First-principles data

With RPBE//rev-vdW-DF2, we obtain for the reaction Al(EtCp)I2* → Al(EtCp)I* + I* on Al/Ir-terminated IrAl(110) (remark: DFT didn't follow the whole path) a transition-state energy referenced to the vapor-phase reactant of -1.50 eV.
Calculations on the elementary step SiI3OCH(CH3)2* → CH3CH(CH3)O* + SiI3* over Si/Ti-terminated C54-TiSi2(131) with lattice axes ordered a < b < c with rev-vdW-DF2 (remark: this method missed its lab check; it probably has a faster way to split) yield a transition-state energy referenced to the vapor-phase reactant of -2.46 eV.
Calculations on the reaction ZrCpCl3* → ZrCl3* + (Cp)* on Si-terminated ZrSi2(021) (axes c < a < b) with RPBE//rev-vdW-DF2 yield a transition-state energy referenced to the vapor-phase reactant of 1.67 eV.
With RPBE//rev-vdW-DF2, we obtain for the dissociation of adsorbed BH3 into adsorbed BH2 and H on N(CH3)2-precovered Mo(110) (4.5 N(CH3)2 per nm²) (A = 1.12 nm²) (remark: the layer rearranges into a higher form than its reference, and a lower one may exist; any barrier to entering the layer is left out) a transition-state energy referenced to the vapor-phase reactant of -1.31 eV.
Calculations on the reaction Ru(acac)2(CO)2* → Ru(CH3C(O)CHC(CH2)O)(acac)(CO)2* + H* on Ru(10-15) precovered with 5.9 CO per nm² (1.69 nm² cell, acac: acetylacetonate) with r²SCAN+rVV10//rev-vdW-DF2 (remark: the same calculation in rev-vdW-DF2 missed its lab check on clean surfaces' barriers; any barrier to entering the layer is left out) yield a transition-state energy referenced to the vapor-phase reactant of -3.09 eV.
Calculations on the decomposition of SiH4* to SiH3* + H* over silicon-terminated tetragonal MoSi2(112) with preadsorbed fluorine (16.9 atoms/nm²) (A = 1.24 nm²) with r²SCAN+rVV10//rev-vdW-DF2 (remark: the same calculation in rev-vdW-DF2 missed its lab check on clean surfaces' barriers; the layer has a lower arrangement that the search missed; the surface itself rearranges; the layer rearranges into a higher form than its reference, and a lower one may exist; may include a further rebuilding of the surface) yield a transition-state energy referenced to the vapor-phase reactant of 1.36 eV and a ΔE_a,app (covered − clean), with gas-phase reference states of 1.19 eV.
Calculations on dissociation of adsorbed SiH2I2 into SiHI2* and H* on Si-terminated Mo3Si(110) bearing 3.7 PF3 per nm² (A = 1.35 nm²) with RPBE//rev-vdW-DF2 (remark: the layer rearranges into a higher form than its reference, and a lower one may exist; the saddle is mainly another motion than the bond's breaking; the top lies below the separated reactants or products) yield a transition-state energy referenced to the vapor-phase reactant of 1.04 eV and a ΔE_a,app (covered − clean), with gas-phase reference states of 1.85 eV.
Calculations on the reaction Al(N(CH3)2)3* → Al(N(CH3)2)2* + N(CH3)2* on Al/Sc-terminated Al3Sc(111) precovered with 3.4 N(CH3)2 per nm² (A = 2.03 nm²) with rev-vdW-DF2 (remark: this method missed its lab check on clean surfaces' barriers; the layer rearranges into a higher form than its reference, and a lower one may exist; any barrier to entering the layer is left out) yield a transition-state energy referenced to the vapor-phase reactant of -0.02 eV.
Calculations on the reaction Ti(N(CH3)2)2Cl2* → Ti(CH3NCH2)(N(CH3)2)Cl2* + H* on Al-terminated γ-TiAl(110) precovered with 3.7 CH3CH(CH2)CH3 per nm² (1.37 nm² cell) with rev-vdW-DF2 (remark: this method missed its lab check on clean surfaces' barriers; the barrier may be too high, as the path starts above the reactants' lowest state; the surface itself rearranges; the layer rearranges into a higher form than its reference, and a lower one may exist; may include a further rebuilding of the surface) yield a transition-state energy referenced to the vapor-phase reactant of 1.53 eV.
With RPBE//rev-vdW-DF2, we obtain for the reaction Al(CH3CH(CH2)CH3)2(Cp)* → Al(CH3CH(CH2)CH3)(Cp)* + CH3CH(CH2)CH3* on Al-terminated NiAl(100) a transition-state energy referenced to the vapor-phase reactant of 0.08 eV.
Calculations on dissociation of adsorbed Rh(CH2CHCH2)(CO)2 into adsorbed Rh(CH2CCH2)(CO)2 and adsorbed H on Si-terminated MnP-type RhSi(011) (axes b < a < c) precovered with 12.6 Si atoms/nm² (A = 1.58 nm²) with rev-vdW-DF2 (remark: this method missed its lab check on clean surfaces' barriers; the barrier may be too high, as the path starts above the reactants' lowest state; the search may have missed a lower arrangement of the layer) yield a transition-state energy referenced to the vapor-phase reactant of 0.08 eV and a ΔE_a,app (covered − clean), with gas-phase reference states of 1.10 eV.
With RPBE//rev-vdW-DF2, we obtain for the dissociation of adsorbed SiH2I2 into adsorbed SiHI2 and H on the Cl-covered, Si-terminated NiSi2(111) surface (8.7 Cl nm⁻²) (A = 1.15 nm²) (remark: the surface itself rearranges; the layer rearranges into a higher form than its reference, and a lower one may exist) a transition-state energy referenced to the vapor-phase reactant of 3.48 eV and a ΔE_a,app (covered − clean), with gas-phase reference states of 2.47 eV.
Calculations on H abstraction from CH3CH(CH3)OH* forming CH3CH(CH3)O* and H* on Rh(111) functionalized with 1.9 acac per nm² (1.57 nm² cell, acac: acetylacetonate) with r²SCAN+rVV10//rev-vdW-DF2 (remark: the same calculation in rev-vdW-DF2 missed its lab check on clean surfaces' barriers; the barrier may be too high, as the path starts above the reactants' lowest state; any barrier to entering the layer is left out; the slab's lower magnetic state isn't used) yield a transition-state energy referenced to the vapor-phase reactant of -0.15 eV.
Calculations on the reaction HCOOH* → CHOH* + O* on Ir(211) precovered with 1.6 (MeCp) per nm² (1.82 nm² cell) with rev-vdW-DF2 (remark: this method missed its lab check on clean surfaces' barriers; any barrier to entering the layer is left out) yield a transition-state energy referenced to the vapor-phase reactant of -0.53 eV.
With r²SCAN+rVV10//rev-vdW-DF2, we obtain for Co(CO)3(NO)* → Co(CO)2(NO)* + CO* on CoSi2(111) with Si termination and a N(CH3)2 precoverage of 2.7 per nm² (A = 1.12 nm²) (remark: the same calculation in rev-vdW-DF2 missed its lab check on clean surfaces' barriers; any barrier to entering the layer is left out; DFT didn't follow the whole path) a transition-state energy referenced to the vapor-phase reactant of -0.32 eV.
With RPBE//rev-vdW-DF2, we obtain for the reaction Ru(EtCp)2* → Ru(cyclo[C(CH2CH2)CHCHCHCH])(EtCp)* + H* on Al/Ru-terminated RuAl(110) a transition-state energy referenced to the vapor-phase reactant of 1.50 eV.
Calculations on the reaction Cu(iPr-amd)* → Cu* + iPr-amd* on Al-terminated θ-CuAl2(001) precovered with 5.5 C2H5 per nm² (1.83 nm² cell, iPr-amd: N,N'-diisopropylacetamidinate) with RPBE//rev-vdW-DF2 (remark: the surface itself rearranges; the layer rearranges into a higher form than its reference, and a lower one may exist) yield a transition-state energy referenced to the vapor-phase reactant of 1.99 eV and a ΔE_a,app (covered − clean), with gas-phase reference states of 4.09 eV.
With rev-vdW-DF2, we obtain for the decomposition of SiH2I2* to SiH2I* + I* over silicon-terminated tetragonal WSi2(112) with preadsorbed bromine (6.4 atoms/nm²) (A = 1.24 nm²) (remark: this method missed its lab check on clean surfaces' barriers; the layer has a lower arrangement that the search missed; the surface itself rearranges; the layer rearranges into a higher form than its reference, and a lower one may exist) a transition-state energy referenced to the vapor-phase reactant of 1.40 eV.
Calculations on the reaction SiH3CH3* → SiH2CH3* + H* on Co/Si-terminated CoSi(100) precovered with 20.5 Co per nm² (1.17 nm² cell) with rev-vdW-DF2 (remark: this method missed its lab check on clean surfaces' barriers; only an estimate, as no saddle converged) yield a transition-state energy referenced to the vapor-phase reactant of -2.13 eV and a ΔE_a,app (covered − clean), with gas-phase reference states of -1.12 eV.
Calculations on AlH(CH3)2(ads) → AlH(CH3)(ads) + CH3(ads) on Al3Ta(110) (Al termination, Br precoverage 7.2 nm⁻²) (A = 1.4 nm²) with optB88-vdW//rev-vdW-DF2 (remark: the same calculation in rev-vdW-DF2 missed its lab check on clean surfaces' barriers; the layer has a lower arrangement that the search missed; the surface itself rearranges; counts from the reactant's rearranged layer; the top may be too high, as its layer is in a higher form than the reactant's; may include a further rebuilding of the surface; any barrier to entering the layer is left out) yield a transition-state energy referenced to the vapor-phase reactant of -0.44 eV.
With optB88-vdW//rev-vdW-DF2, we obtain for the reaction Al(N(CH3)2)2(Cp)* → Al(N(CH3)2)(Cp)* + N(CH3)2* on Al-terminated Ni2Al3(10-11) (remark: the same calculation in rev-vdW-DF2 missed its lab check) a transition-state energy referenced to the vapor-phase reactant of -2.46 eV.
With RPBE//rev-vdW-DF2, we obtain for the reaction Si2H6* → SiH3SiH2* + H* on Si-terminated IrSi(011) (axes b < a < c) precovered with 4.4 PF3 per nm² (A = 1.57 nm²) (remark: the saddle has no imaginary mode on a rigid slab; any barrier to entering the layer is left out; the top lies below the separated reactants or products) a transition-state energy referenced to the vapor-phase reactant of 0.94 eV.
Calculations on H loss from SiHI3* to give SiI3* and H* on the Si-terminated (210) facet of HfSi (axis convention b < c < a) with rev-vdW-DF2 (remark: this method missed its lab check; it probably has a faster way to split; only an estimate, as no saddle converged; further bonds break past the saddle) yield a transition-state energy referenced to the vapor-phase reactant of -1.64 eV.